First-principles data

HSE06 on r2SCAN geometries run on In-Ga-Zn oxide (amorphous, 3:1:1 metal atomic ratio), In atom (bonded to 5 O at 2.08 to 2.20 Å), defect-free, quenched sample 6 (remark: such values missed their lab check, which had only other elements; a learned potential made the glass) finished: quadrupole coupling C_Q of ¹¹⁵In = 171 MHz
HSE06 on r2SCAN geometries run on In-Ga-Zn oxide (amorphous, 1:4:1 metal atomic ratio), In atom (bonded to 5 O and 1 H; to 6 O without the defect; 2.04 Å from the defect) at an O vacancy holding two H (charge +2; as one H on metal and a hydroxyl; the missing O was bonded to 1 In, 1 Ga and 1 Zn; nearest metals Ga at 2.0 Å, In at 2.2 Å, Zn at 2.2 Å, Ga at 3.2 Å and Ga at 3.8 Å) (remark: such values missed their lab check, which had only other elements; a learned potential made the glass) finished: quadrupole coupling C_Q of ¹¹⁵In = -309 MHz